Relaxed structures from a DFT study of an O vacancy near the interface of amorphous SiO2 on monolayer MoS2

They can include metastable forms and reference structures, such as a clean host or a free molecule. Learned potentials proposed many of the starting structures, and made any amorphous part.

A reaction's end (ClH9Mo16O85S32Si41), relaxed in r2SCAN+rVV10:
184
Lattice="12.6898 0 0 0 10.9897 0 0 0 22.2049" pbc="T T T"
S 2.571 2.872 1.447
S 0.982 0.115 1.47
S 4.164 0.112 1.453
S 7.343 0.114 1.475
S 10.507 0.109 1.479
S 5.763 2.871 1.456
S 8.927 2.864 1.473
S 12.089 2.866 1.464
S 0.984 5.619 1.466
S 4.167 5.614 1.464
S 7.335 5.606 1.49
S 10.51 5.614 1.48
S 2.581 8.358 1.491
S 5.757 8.359 1.471
S 8.928 8.372 1.487
S 12.078 8.356 1.488
Mo 7.337 1.949 3.025
Mo 10.51 1.944 3.028
Mo 0.992 1.951 3.015
Mo 4.168 1.953 2.994
Mo 2.578 4.7 3.014
Mo 5.746 4.693 3.028
Mo 8.928 4.692 3.036
Mo 12.095 4.697 3.026
Mo 0.985 7.443 3.033
Mo 4.17 7.439 3.027
Mo 7.343 7.446 3.031
Mo 10.504 7.442 3.044
Mo 2.578 10.202 3.025
Mo 5.748 10.196 3.025
Mo 8.922 10.191 3.044
Mo 12.094 10.19 3.039
S 0.996 0.129 4.587
S 4.161 0.143 4.562
S 7.328 0.123 4.591
S 10.509 0.117 4.594
S 2.593 2.861 4.55
S 5.742 2.859 4.575
S 8.923 2.858 4.589
S 12.098 2.863 4.571
S 0.993 5.609 4.583
S 4.159 5.608 4.582
S 7.334 5.609 4.588
S 10.511 5.605 4.592
S 2.58 8.366 4.581
S 5.754 8.359 4.577
S 8.916 8.356 4.599
S 12.094 8.357 4.6
H 4.614 8.886 6.804
H 11.204 1.548 7.134
O 4.526 9.729 7.258
H 8.419 1.671 7.473
Cl 1.12 3.276 7.491
H 11.817 6.675 7.456
O 10.608 3.933 7.725
H 10.13 8.188 7.763
O 9.605 9.008 7.765
O 10.946 6.58 7.853
O 7.122 9.783 7.956
Si 10.47 2.357 8.117
O 8.933 1.859 8.262
Si 5.597 10.062 8.422
Si 10.677 5.212 8.712
Si 8.335 9.044 8.749
O 5.369 0.619 8.82
O 3.135 1.974 9.163
Si 1.591 2.359 9.246
O 7.888 7.566 9.23
O 9.219 5.339 9.385
O 0.722 0.996 9.459
O 11.147 2.245 9.604
O 5.506 3.104 9.564
O 6.491 5.438 9.609
Si 4.647 1.755 9.689
O 5.371 9.12 9.712
O 11.878 5.039 9.781
Si 7.913 6.132 9.926
O 8.616 9.856 10.116
Si 12.014 1.075 10.304
O 3.938 5.048 10.331
O 11.099 10.729 10.329
O 1.202 3.396 10.434
Si 5.45 4.487 10.389
O 1.533 5.992 10.47
Si 0.458 4.809 10.738
O 3.569 7.583 10.774
Si 4.469 8.873 11.008
Si 9.622 10.696 11.019
Si 3.015 6.123 11.097
O 9.048 1.222 11.176
O 4.578 1.449 11.275
O 3.461 10.113 11.26
O 8.002 6.066 11.545
O 12.437 1.404 11.841
O 5.763 4.349 11.979
O 10.473 5.996 12.057
Si 3.743 0.42 12.194
O 9.115 3.646 12.22
O 0.067 4.925 12.323
O 5.47 8.72 12.279
Si 8.572 2.13 12.424
Si 9.079 5.264 12.436
O 6.954 2.145 12.506
O 0.716 10.008 12.462
O 9.704 10.066 12.524
O 2.331 1.09 12.594
O 2.991 5.89 12.71
Si 0.793 0.613 12.786
O 12.499 7.552 12.779
Si 11.815 6.1 12.951
Si 6.002 3.274 13.155
O 4.662 10.915 13.438
Si 0.651 8.74 13.462
Si 5.78 9.731 13.514
O 7.265 10.337 13.46
O 2.165 8.194 13.734
O 9.054 1.299 13.755
O 4.617 2.719 13.803
Si 8.823 10.666 13.763
O 8.831 5.509 14.003
Si 2.702 6.698 14.082
O 0.376 0.859 14.323
O 6.801 3.907 14.424
O 11.365 5.959 14.506
O 4.083 6.769 14.942
O 5.657 8.908 14.887
O 12.675 9.287 14.851
O 1.527 6.001 14.979
Si 9.867 5.977 15.141
O 9.287 10.009 15.146
Si 4.011 2.833 15.307
O 2.779 3.847 15.298
Si 0.189 10.76 15.51
O 9.268 7.404 15.598
O 3.498 1.39 15.803
Si 4.821 7.903 15.826
Si 6.71 3.654 16.021
Si 1.744 4.811 16.062
O 5.137 3.407 16.335
Si 9.196 8.863 16.272
O 11.66 0.277 16.405
O 9.898 4.94 16.38
O 1.522 10.731 16.422
O 7.54 2.323 16.465
O 0.448 3.923 16.509
O 3.694 8.756 16.62
O 7.333 4.883 16.883
O 5.873 7.341 16.944
Si 2.576 0.819 16.997
O 7.818 9.102 17.117
O 10.5 8.923 17.21
O 2.36 5.43 17.436
O 9.524 1.043 17.63
Si 8.817 4.86 17.584
O 1.802 2.021 17.745
Si 11.102 0.81 17.819
Si 8.301 2.051 17.884
Si 0.526 3.026 17.884
O 3.519 0.035 18.047
Si 6.63 8.372 17.97
Si 3.821 9.435 18.089
O 11.876 2.187 18.192
O 8.912 3.47 18.404
O 9.136 6.102 18.538
O 5.406 9.318 18.526
O 12.635 8.435 18.69
Si 11.138 9.06 18.686
H 6.729 0.745 18.838
O 7.282 1.51 19.015
Si 2.017 5.209 19.026
O 2.708 8.73 19.019
O 11.292 10.661 18.969
O 0.869 4.045 19.095
O 7.369 7.789 19.285
H 3.848 4.043 19.577
Si 1.285 8.155 19.576
O 1.453 6.553 19.692
Si 8.858 7.227 19.665
O 10.071 8.316 19.67
O 3.349 4.814 19.854
O 0.965 8.853 20.995
O 8.844 6.612 21.15
H 8.083 6.098 21.44
H 1.657 8.838 21.667

A reaction's end (ClH9Mo16O85S32Si41), relaxed in r2SCAN+rVV10:
184
Lattice="12.6898 0 0 0 10.9897 0 0 0 22.2049" pbc="T T T"
S 2.553 2.609 1.342
S 5.739 2.605 1.342
S 8.912 2.598 1.349
S 0.973 5.348 1.349
S 4.148 5.345 1.349
S 5.741 8.095 1.345
S 4.147 10.846 1.333
S 7.327 10.845 1.348
S 12.076 2.603 1.352
S 7.315 5.339 1.362
S 10.5 5.347 1.352
S 2.571 8.087 1.365
S 8.917 8.117 1.364
S 12.075 8.094 1.352
S 10.493 10.843 1.354
S 0.967 10.854 1.351
Mo 0.974 1.69 2.908
Mo 4.146 1.69 2.888
Mo 7.322 1.686 2.903
Mo 10.494 1.685 2.913
Mo 2.562 4.435 2.906
Mo 5.73 4.429 2.909
Mo 8.912 4.429 2.905
Mo 12.08 4.432 2.911
Mo 0.975 7.178 2.907
Mo 4.155 7.173 2.906
Mo 7.333 7.181 2.901
Mo 10.493 7.179 2.91
Mo 2.561 9.936 2.897
Mo 5.734 9.935 2.899
Mo 8.908 9.932 2.917
Mo 12.081 9.928 2.908
S 5.745 8.091 4.441
S 4.138 10.86 4.437
S 2.567 2.601 4.457
S 5.729 2.595 4.459
S 8.903 2.603 4.463
S 12.08 2.602 4.47
S 0.976 5.349 4.467
S 4.148 5.346 4.467
S 7.324 5.347 4.461
S 10.492 5.344 4.465
S 2.567 8.102 4.458
S 8.909 8.094 4.468
S 12.081 8.093 4.466
S 0.979 10.846 4.464
S 7.315 10.848 4.465
S 10.497 10.839 4.465
H 5.639 9.005 6.623
O 5.333 9.865 6.93
H 11.593 7.012 7.058
Cl 10.326 1.287 7.525
O 10.761 6.863 7.519
H 1.177 3.184 7.591
H 9.624 8.253 7.571
O 8.972 8.968 7.68
O 10.657 4.23 8.066
Si 5.566 10.289 8.461
O 4.946 0.768 8.645
Si 10.659 5.731 8.687
Si 10.117 2.877 8.776
O 7.131 10.351 8.868
Si 1.466 2.764 8.967
O 3.027 2.435 9.117
O 8.559 3.113 9.122
Si 8.219 9.174 9.084
H 7.983 2.357 9.269
O 0.608 1.429 9.361
O 9.217 5.96 9.364
O 4.813 9.231 9.422
O 6.499 5.447 9.649
O 7.443 7.838 9.584
Si 4.442 1.904 9.653
O 5.53 3.094 9.658
O 11.944 5.88 9.664
O 1.014 3.908 10.027
Si 7.79 6.338 10.036
O 11.063 2.639 10.081
O 9.192 9.592 10.295
O 3.95 5.023 10.436
O 11.304 0.058 10.509
Si 12.111 1.454 10.46
Si 5.48 4.495 10.458
O 1.727 6.38 10.475
Si 0.489 5.332 10.556
Si 4.548 8.975 10.979
O 8.972 1.119 11.227
O 4.368 1.427 11.195
Si 3.143 6.17 11.235
O 4.036 7.487 11.18
Si 9.869 10.73 11.175
O 3.427 10.016 11.521
O 7.915 6.101 11.633
O 0.059 1.69 11.932
O 5.894 9.187 11.87
O 5.817 4.351 12.046
O 10.389 5.981 12.02
O 0.099 5.249 12.14
O 9.015 3.655 12.203
Si 3.782 0.408 12.299
Si 8.536 2.123 12.443
O 6.916 2.089 12.538
Si 9.01 5.268 12.465
O 0.687 10.144 12.543
O 12.257 7.782 12.74
O 10.001 10.21 12.711
O 2.899 5.808 12.802
Si 0.87 0.723 12.935
O 2.451 1.053 12.927
Si 11.738 6.254 12.858
Si 6.025 3.262 13.214
O 4.895 0.034 13.425
Si 6.009 9.836 13.356
Si 0.542 8.832 13.478
O 7.497 10.376 13.573
O 1.995 8.13 13.714
O 9.13 1.424 13.801
O 4.624 2.776 13.87
Si 9.024 10.781 13.887
O 8.833 5.524 14.038
Si 2.595 6.68 14.135
O 0.31 0.947 14.432
O 11.385 6.012 14.423
O 6.888 3.835 14.469
O 5.719 8.733 14.493
O 12.646 9.358 14.913
O 3.993 6.815 14.955
O 1.478 5.983 15.098
Si 9.916 6.038 15.114
O 9.469 10.152 15.284
Si 4.05 2.874 15.389
O 2.8 3.865 15.419
O 9.362 7.498 15.538
Si 4.889 7.97 15.639
Si 0.195 10.814 15.598
O 3.569 1.428 15.907
Si 6.784 3.648 16.074
Si 1.747 4.811 16.183
O 9.992 5.003 16.35
Si 9.28 8.916 16.302
O 5.204 3.453 16.384
O 3.9 9.009 16.4
O 1.572 10.77 16.441
O 11.716 0.298 16.569
O 7.596 2.322 16.571
O 0.466 3.91 16.652
O 5.927 7.408 16.775
O 7.43 4.899 16.889
Si 2.617 0.839 17.069
O 7.851 9.146 17.059
O 10.52 8.902 17.317
O 2.374 5.441 17.547
Si 8.927 4.899 17.562
O 9.57 1.047 17.795
O 1.841 2.017 17.853
Si 6.666 8.373 17.877
Si 11.149 0.808 17.984
Si 8.379 2.106 17.989
Si 0.569 3.019 18.028
Si 3.888 9.438 17.967
O 3.536 0.021 18.116
O 11.929 2.177 18.376
O 9.049 3.53 18.41
O 9.261 6.155 18.488
O 5.438 9.274 18.484
O 2.745 8.577 18.718
O 12.652 8.391 18.75
Si 11.164 9.035 18.787
H 6.814 0.892 19.063
Si 2.067 5.217 19.141
O 11.329 10.628 19.103
O 7.36 1.675 19.168
O 0.932 4.041 19.233
O 7.403 7.753 19.178
Si 1.382 8.158 19.516
Si 8.875 7.213 19.642
H 3.867 4.017 19.723
O 1.515 6.572 19.808
O 10.083 8.304 19.77
O 3.411 4.829 19.953
O 1.243 9.037 20.863
O 8.764 6.513 21.085
H 7.985 5.992 21.301
H 1.936 8.953 21.528

A reaction's end (ClH9Mo16O85S32Si41), relaxed in r2SCAN+rVV10:
184
Lattice="12.6898 0 0 0 10.9897 0 0 0 22.2049" pbc="T T T"
S 0.886 0.181 1.52
S 4.061 0.188 1.521
S 7.23 0.184 1.52
S 10.407 0.178 1.521
S 2.476 2.937 1.518
S 5.647 2.931 1.521
S 8.82 2.928 1.515
S 11.994 2.934 1.506
S 0.894 5.69 1.516
S 4.061 5.677 1.524
S 7.226 5.667 1.526
S 10.409 5.682 1.517
S 5.647 8.428 1.517
S 8.824 8.433 1.516
S 11.982 8.425 1.535
S 2.484 8.427 1.551
Mo 0.889 2.017 3.069
Mo 4.062 2.018 3.076
Mo 7.235 2.015 3.077
Mo 10.408 2.018 3.068
Mo 2.474 4.767 3.079
Mo 5.643 4.758 3.082
Mo 8.825 4.759 3.072
Mo 11.994 4.77 3.063
Mo 0.883 7.511 3.087
Mo 4.071 7.504 3.083
Mo 7.239 7.51 3.064
Mo 10.401 7.509 3.081
Mo 2.477 10.27 3.083
Mo 5.646 10.261 3.079
Mo 8.814 10.255 3.077
Mo 11.994 10.257 3.085
S 0.891 0.191 4.637
S 4.062 0.195 4.636
S 7.231 0.185 4.637
S 10.395 0.183 4.623
S 2.471 2.931 4.633
S 5.648 2.928 4.637
S 8.825 2.93 4.632
S 11.997 2.95 4.603
S 0.882 5.676 4.636
S 4.06 5.676 4.641
S 7.238 5.679 4.628
S 10.406 5.672 4.63
S 2.479 8.432 4.635
S 5.663 8.42 4.623
S 8.809 8.421 4.628
S 11.985 8.425 4.647
H 10.966 0.961 6.984
O 11.829 1.361 7.138
H 4.571 8.543 7.106
O 4.499 9.456 7.395
O 11.271 3.962 7.716
H 12.018 6.946 7.705
H 10.171 8.26 7.661
O 9.606 9.052 7.674
O 11.104 6.653 7.868
Cl 1.416 7.72 7.924
O 7.113 9.77 7.989
Si 12.037 2.591 8.17
Si 5.578 10.029 8.451
O 5.181 0.597 8.635
Si 10.926 5.245 8.665
Si 8.36 8.994 8.694
O 2.997 2.13 8.816
H 1.472 7.09 9.069
O 7.991 7.461 9.079
Si 1.442 2.327 9.225
O 9.383 5.21 9.161
O 5.438 3.061 9.387
O 6.663 5.27 9.441
Si 4.463 1.782 9.451
O 11.369 2.2 9.642
Si 8.074 6.003 9.738
O 0.901 0.873 9.825
O 12.027 5.154 9.855
O 5.5 9.287 9.886
O 8.696 9.739 10.09
Si 5.547 4.421 10.242
O 4.08 5.098 10.25
O 1.329 3.439 10.448
O 11.154 10.676 10.42
Si 12.092 1 10.475
O 1.674 6.029 10.511
O 3.695 7.597 10.711
Si 0.595 4.835 10.803
O 4.329 1.493 11.042
Si 9.645 10.614 11.024
O 9.064 1.149 11.117
Si 3.19 6.136 11.089
Si 4.505 8.915 11.082
O 3.41 10.081 11.313
O 8.155 5.976 11.358
O 5.88 4.275 11.83
O 12.367 1.405 12.028
O 10.576 5.885 12.029
Si 3.695 0.472 12.116
O 9.136 3.58 12.19
O 6.961 2.058 12.424
Si 8.586 2.063 12.368
O 0.213 4.96 12.384
Si 9.149 5.203 12.362
O 5.415 8.71 12.411
O 0.718 10.028 12.521
O 9.665 9.999 12.533
O 2.321 1.112 12.663
O 3.171 5.897 12.695
O 12.503 7.567 12.775
Si 0.798 0.623 12.894
Si 6.043 3.232 13.048
Si 11.874 6.091 12.964
O 4.743 0.076 13.297
Si 0.683 8.727 13.474
Si 5.737 9.808 13.566
O 7.265 10.295 13.552
O 9.065 1.262 13.713
O 4.625 2.741 13.674
O 2.206 8.172 13.674
Si 8.829 10.634 13.782
O 8.846 5.54 13.905
Si 2.778 6.699 14.052
O 6.845 3.856 14.322
O 0.433 0.83 14.445
O 11.371 5.978 14.502
O 1.583 5.982 14.909
O 0.063 9.227 14.9
O 4.127 6.812 14.951
O 5.467 9.119 14.993
Si 9.849 5.995 15.085
Si 4.02 2.8 15.184
O 2.773 3.794 15.181
O 9.345 10.022 15.167
O 9.246 7.418 15.555
Si 0.254 10.688 15.588
O 3.521 1.353 15.7
Si 6.722 3.627 15.924
Si 4.788 7.955 15.881
Si 1.779 4.772 15.98
O 5.146 3.375 16.209
O 9.86 4.944 16.312
Si 9.218 8.86 16.277
O 7.559 2.308 16.392
O 11.716 0.173 16.48
O 0.473 3.912 16.453
O 1.598 10.673 16.48
O 7.306 4.87 16.793
O 3.628 8.652 16.77
O 5.916 7.395 16.919
Si 2.648 0.816 16.951
O 7.845 9.135 17.122
O 10.511 8.865 17.229
O 2.444 5.367 17.339
Si 8.78 4.868 17.518
O 9.572 1.086 17.575
O 1.869 2.035 17.669
Si 11.127 0.796 17.841
Si 8.313 2.052 17.819
Si 0.578 3.018 17.833
O 3.629 0.078 17.998
Si 6.656 8.405 17.976
O 11.947 2.159 18.178
Si 3.834 9.467 18.16
O 8.884 3.485 18.347
O 9.093 6.112 18.473
O 5.428 9.332 18.553
H 6.726 0.736 18.741
O 12.66 8.487 18.702
Si 11.138 9.048 18.707
O 7.297 1.483 18.937
Si 2.09 5.206 18.932
O 0.931 4.052 19.029
O 11.225 10.654 19.009
O 2.703 8.902 19.164
O 7.387 7.812 19.289
O 1.546 6.583 19.537
H 3.879 4.016 19.564
Si 1.301 8.176 19.594
Si 8.859 7.2 19.65
O 10.096 8.262 19.684
O 3.412 4.825 19.781
O 8.833 6.541 21.116
O 0.899 8.693 21.065
H 8.043 6.085 21.42
H 1.579 8.681 21.752

A reaction's end (ClH9Mo16O85S32Si41), relaxed in r2SCAN+rVV10:
184
Lattice="12.6898 0 0 0 10.9897 0 0 0 22.2049" pbc="T T T"
S 2.573 2.837 1.448
S 0.984 0.08 1.472
S 4.166 0.076 1.455
S 7.345 0.079 1.478
S 10.509 0.073 1.482
S 5.765 2.835 1.458
S 8.929 2.829 1.475
S 12.091 2.831 1.465
S 0.986 5.584 1.467
S 4.169 5.579 1.466
S 7.337 5.572 1.49
S 10.511 5.58 1.481
S 2.583 8.322 1.492
S 5.759 8.324 1.474
S 8.93 8.338 1.491
S 12.08 8.321 1.49
Mo 0.994 1.916 3.016
Mo 4.17 1.918 2.996
Mo 7.339 1.914 3.027
Mo 10.512 1.909 3.03
Mo 2.58 4.664 3.016
Mo 5.748 4.658 3.029
Mo 8.93 4.657 3.038
Mo 12.096 4.661 3.027
Mo 0.987 7.408 3.035
Mo 4.172 7.404 3.029
Mo 7.345 7.411 3.034
Mo 10.505 7.407 3.046
Mo 2.58 10.167 3.027
Mo 5.75 10.161 3.027
Mo 8.924 10.156 3.048
Mo 12.096 10.155 3.042
S 0.998 0.094 4.589
S 4.162 0.108 4.564
S 7.329 0.089 4.594
S 10.511 0.083 4.597
S 2.595 2.826 4.553
S 5.744 2.824 4.577
S 8.925 2.823 4.59
S 12.1 2.829 4.572
S 0.994 5.574 4.584
S 4.161 5.572 4.584
S 7.336 5.573 4.59
S 10.513 5.569 4.593
S 2.582 8.33 4.583
S 5.755 8.324 4.58
S 8.918 8.321 4.603
S 12.096 8.322 4.602
H 4.651 8.877 6.812
H 11.213 1.562 7.139
O 4.538 9.718 7.266
H 11.797 6.68 7.425
H 8.447 1.608 7.47
Cl 1.111 3.301 7.489
O 10.598 3.944 7.726
O 10.932 6.592 7.837
H 10.128 8.21 7.762
O 9.608 9.032 7.771
O 7.131 9.817 7.969
Si 10.471 2.368 8.119
O 8.938 1.856 8.258
Si 5.601 10.083 8.428
Si 10.669 5.229 8.706
O 5.353 0.643 8.802
Si 8.339 9.066 8.757
O 3.13 2.006 9.16
Si 1.586 2.388 9.245
O 7.882 7.587 9.223
O 9.212 5.359 9.382
O 0.72 1.023 9.463
O 11.145 2.268 9.609
O 5.507 3.122 9.566
O 6.482 5.461 9.606
Si 4.642 1.777 9.683
O 5.385 9.16 9.732
O 11.873 5.068 9.774
Si 7.907 6.153 9.922
O 8.625 9.864 10.13
Si 12.014 1.101 10.31
O 3.93 5.06 10.332
O 11.102 10.753 10.339
O 1.196 3.426 10.431
Si 5.445 4.507 10.388
O 1.531 6.021 10.466
Si 0.453 4.84 10.732
O 3.583 7.597 10.76
Si 4.47 8.892 11.016
Si 9.625 10.716 11.029
Si 3.014 6.145 11.092
O 9.045 1.241 11.18
O 4.573 1.459 11.267
O 3.452 10.123 11.271
O 7.995 6.089 11.541
O 12.437 1.434 11.846
O 5.76 4.372 11.979
O 10.467 6.019 12.053
Si 3.74 0.437 12.195
O 9.108 3.669 12.22
O 0.062 4.956 12.318
O 5.462 8.733 12.294
Si 8.566 2.152 12.425
Si 9.072 5.288 12.433
O 6.947 2.166 12.503
O 0.709 10.036 12.464
O 9.708 10.093 12.536
O 2.33 1.112 12.597
O 2.989 5.919 12.706
Si 0.791 0.64 12.79
O 12.489 7.581 12.776
Si 11.808 6.127 12.947
Si 5.998 3.296 13.153
O 4.663 10.939 13.439
Si 0.643 8.766 13.462
Si 5.777 9.753 13.521
O 7.264 10.354 13.46
O 2.158 8.22 13.732
O 9.045 1.325 13.76
O 4.612 2.743 13.8
Si 8.819 10.691 13.77
O 8.824 5.537 13.999
Si 2.697 6.725 14.079
O 0.374 0.884 14.328
O 6.799 3.926 14.423
O 11.359 5.985 14.501
O 4.078 6.797 14.941
O 5.651 8.939 14.899
O 12.67 9.311 14.852
O 1.523 6.025 14.975
Si 9.861 6.004 15.137
O 9.279 10.039 15.157
Si 4.006 2.857 15.303
O 2.774 3.87 15.294
Si 0.185 10.784 15.514
O 9.264 7.432 15.594
O 3.493 1.413 15.8
Si 4.815 7.928 15.832
Si 6.705 3.677 16.02
Si 1.739 4.835 16.058
O 5.131 3.431 16.332
Si 9.19 8.887 16.277
O 11.657 0.299 16.409
O 9.892 4.965 16.374
O 1.519 10.753 16.424
O 7.534 2.347 16.469
O 0.444 3.947 16.508
O 3.685 8.776 16.627
O 7.327 4.908 16.879
O 5.865 7.363 16.949
Si 2.573 0.843 16.997
O 7.813 9.121 17.124
O 10.494 8.944 17.216
O 2.356 5.455 17.432
O 9.521 1.072 17.632
Si 8.812 4.888 17.579
O 1.799 2.046 17.743
Si 11.097 0.834 17.823
Si 8.298 2.08 17.887
Si 0.523 3.05 17.883
O 3.518 0.061 18.046
Si 6.623 8.393 17.976
Si 3.815 9.46 18.093
O 11.874 2.211 18.193
O 8.91 3.5 18.403
O 9.131 6.134 18.529
O 5.399 9.339 18.531
O 12.627 8.461 18.7
Si 11.129 9.085 18.693
H 6.725 0.778 18.847
O 7.281 1.543 19.022
Si 2.015 5.234 19.021
O 2.7 8.762 19.026
O 11.283 10.686 18.973
O 0.867 4.07 19.093
O 7.361 7.81 19.291
H 3.851 4.071 19.564
Si 1.28 8.18 19.582
O 1.452 6.578 19.69
Si 8.852 7.249 19.666
O 10.062 8.341 19.676
O 3.348 4.838 19.847
O 0.961 8.87 21.006
O 8.842 6.619 21.145
H 8.085 6.097 21.431
H 1.655 8.848 21.675

A reaction's end (ClH9Mo16O85S32Si41), relaxed in HSE06+D3(BJ):
184
Lattice="12.6898 0 0 0 10.9897 0 0 0 22.2049" pbc="T T T"
S 0.86 0.218 1.529
S 4.035 0.225 1.529
S 7.206 0.221 1.53
S 10.382 0.215 1.532
S 2.449 2.972 1.528
S 5.622 2.966 1.532
S 8.795 2.964 1.526
S 11.968 2.97 1.518
S 0.867 5.724 1.526
S 4.034 5.71 1.531
S 7.202 5.702 1.536
S 10.385 5.718 1.528
S 5.622 8.463 1.527
S 8.801 8.47 1.525
S 11.957 8.462 1.541
S 2.457 8.463 1.559
Mo 0.863 2.053 3.06
Mo 4.036 2.054 3.066
Mo 7.21 2.051 3.068
Mo 10.383 2.055 3.06
Mo 2.448 4.802 3.068
Mo 5.618 4.794 3.071
Mo 8.801 4.795 3.063
Mo 11.969 4.806 3.055
Mo 0.857 7.546 3.074
Mo 4.042 7.538 3.068
Mo 7.217 7.544 3.053
Mo 10.377 7.546 3.07
Mo 2.452 10.305 3.07
Mo 5.62 10.298 3.067
Mo 8.788 10.29 3.067
Mo 11.969 10.292 3.074
S 0.868 0.225 4.605
S 4.035 0.23 4.604
S 7.205 0.22 4.606
S 10.37 0.219 4.593
S 2.445 2.967 4.604
S 5.622 2.964 4.608
S 8.8 2.967 4.603
S 11.971 2.986 4.575
S 0.857 5.713 4.606
S 4.034 5.711 4.61
S 7.214 5.714 4.598
S 10.381 5.71 4.6
S 2.452 8.466 4.601
S 5.637 8.452 4.583
S 8.786 8.457 4.597
S 11.961 8.461 4.613
H 4.807 8.736 6.79
H 10.983 1.008 6.891
O 11.845 1.374 7.106
O 4.538 9.484 7.326
O 11.274 3.949 7.724
H 12.024 6.958 7.741
H 10.144 8.199 7.669
O 9.578 8.987 7.665
O 11.117 6.634 7.859
Cl 1.329 7.886 7.983
O 7.113 9.761 7.998
Si 12.039 2.577 8.163
Si 5.573 10.032 8.43
O 5.177 0.592 8.662
Si 10.931 5.235 8.663
Si 8.349 8.971 8.701
O 2.991 2.12 8.82
H 1.459 7.202 9.079
O 7.971 7.45 9.117
Si 1.434 2.314 9.221
O 9.388 5.214 9.155
O 5.422 3.054 9.411
Si 4.451 1.776 9.467
O 6.68 5.235 9.461
O 11.368 2.166 9.624
O 0.898 0.857 9.81
Si 8.079 5.985 9.753
O 5.445 9.255 9.836
O 12.027 5.146 9.853
O 8.705 9.737 10.076
Si 5.553 4.409 10.266
O 4.103 5.111 10.27
O 1.315 3.426 10.437
O 11.151 10.662 10.433
Si 12.095 0.98 10.466
O 1.685 6.006 10.495
Si 0.598 4.827 10.792
O 3.676 7.593 10.763
Si 9.639 10.604 11.025
O 9.058 1.136 11.127
O 4.306 1.486 11.053
Si 3.185 6.123 11.102
Si 4.502 8.911 11.073
O 3.413 10.074 11.321
O 8.169 5.942 11.37
O 5.876 4.257 11.852
O 12.381 1.383 12.014
O 10.581 5.87 12.032
Si 3.691 0.459 12.127
O 9.161 3.56 12.211
Si 8.601 2.051 12.382
O 0.218 4.96 12.371
Si 9.164 5.181 12.375
O 5.457 8.735 12.37
O 6.982 2.064 12.457
O 0.727 10.006 12.534
O 9.642 9.978 12.526
O 2.319 1.086 12.686
O 3.146 5.865 12.702
O 12.489 7.561 12.781
Si 0.795 0.602 12.895
Si 11.879 6.079 12.959
Si 6.059 3.232 13.079
O 4.744 0.066 13.299
Si 0.68 8.707 13.483
Si 5.744 9.805 13.555
O 7.265 10.301 13.58
O 9.087 1.241 13.716
O 4.653 2.734 13.717
O 2.187 8.13 13.692
Si 8.833 10.618 13.784
O 8.868 5.523 13.915
Si 2.767 6.662 14.062
O 6.858 3.865 14.346
O 0.402 0.814 14.436
O 11.388 5.955 14.497
O 1.597 5.938 14.938
O 4.126 6.786 14.938
O 0.068 9.214 14.906
O 5.455 9.087 14.959
Si 9.874 5.981 15.089
Si 4.06 2.791 15.228
O 2.803 3.768 15.232
O 9.358 10 15.161
O 9.279 7.405 15.552
Si 0.27 10.675 15.583
O 3.583 1.346 15.754
Si 6.753 3.627 15.945
Si 4.791 7.93 15.857
Si 1.798 4.741 16.015
O 5.183 3.378 16.243
O 9.89 4.945 16.324
Si 9.228 8.844 16.272
O 7.587 2.305 16.402
O 1.639 10.664 16.428
O 11.761 0.147 16.513
O 0.501 3.873 16.49
O 7.346 4.859 16.818
O 3.639 8.622 16.754
O 5.924 7.371 16.885
Si 2.675 0.784 16.963
O 7.844 9.107 17.099
O 10.503 8.857 17.244
O 2.447 5.347 17.374
Si 8.821 4.851 17.534
O 9.603 1.072 17.566
O 1.881 1.982 17.693
Si 8.35 2.038 17.818
Si 11.15 0.773 17.858
Si 0.606 2.977 17.863
Si 6.661 8.37 17.949
O 3.623 0.021 18.018
O 11.971 2.128 18.208
Si 3.837 9.412 18.154
O 8.93 3.462 18.347
O 9.135 6.072 18.512
O 5.43 9.278 18.543
H 6.765 0.729 18.745
O 12.653 8.469 18.72
Si 11.133 9.03 18.719
O 7.341 1.468 18.94
Si 2.091 5.185 18.962
O 11.221 10.632 19.026
O 0.967 4.002 19.062
O 2.707 8.829 19.145
O 7.398 7.771 19.252
H 3.916 4.057 19.596
O 1.504 6.546 19.558
Si 1.295 8.143 19.6
Si 8.864 7.179 19.657
O 10.093 8.245 19.693
O 3.419 4.843 19.816
O 8.805 6.553 21.133
O 0.928 8.682 21.069
H 8.006 6.12 21.439
H 1.611 8.658 21.747
